MgPb3S2Se2 (R-3m), (10-10) surface, 4.7 Å film
functional: DFT-LDA
calculated smallest direct gap: 1.485 eV

PtTe (R-3m), niobium replacing platinum (NbPt), sublattice concentration 1/14
functional: optB88-vdW
density of states within about 0.4 eV of the Fermi level: 0.478 states/eV per atom

MgIrCuAl (F-43m), Ni substituting for Ir, 1 in 8
functional: DFT (PBEsol)
remark: doubtful
density of states within about 0.4 eV of the Fermi level: 0.375 states/eV per atom

HfNb2WC4 (Cm)
functional: PET-OMat-S (machine-learned potential)
bulk modulus: 282 GPa